Au(110) (Fm$\bar{3}$m) grown on KBiS$_{2}$(10$\bar{1}$4) (R$\bar{3}$m)
functional: r2SCAN+rVV10
remark: this method failed a lab check: work of separation
separation work: 1.06 J m-2

β-Al$_{x}$In$_{1-x}$GaO$_{3}$ (x = 0.5)/β-(Al$_{x}$Ga$_{1-x}$)$_{2}$O$_{3}$ (x = 0.375) on β-Ga$_{2}$O$_{3}$(010)
functional: a dielectric-dependent hybrid + SOC
CBM of the second layer relative to the first layer: 0.878 eV
calculated band gap of the first layer: 4.69 eV
calculated band gap of the second layer: 5.78 eV

BaMg$_{2}$P$_{2}$(0001) (P$\bar{3}$m1) with a Mo$_{3}$Si(111) (Pm$\bar{3}$n) overlayer
functional: r2SCAN+rVV10 with HSE06 band edges
remark: this method failed a lab check: a barrier's change between two metals on one substrate
φ$_{Bn}$: 0.344 eV
φ$_{Bp}$: 1.41 eV

Pt$_{3}$Ge$_{2}$(001) (Pnma) grown on TiSi(001) (Pnma)
functional: r2SCAN+rVV10
separation work: 2.64 J m-2
minimum distance across the interface d$_{min}$: 2.29 angstrom
Φ(film) − Φ(substrate): 0.932 eV